Calculated properties

At the r2SCAN+rVV10 level, Ca3HgMo4O16 (P-4) shows a magnetization M of 0.0 Bohr magnetons per atom.